{"compound": "In2PtY6", "space_group": "P-62m, No. 189", "system": "neutral Pt_i defect, 27-atom supercell, referenced to the pure elements", "method": "PBEsol", "ΔEf [eV]": -1.3}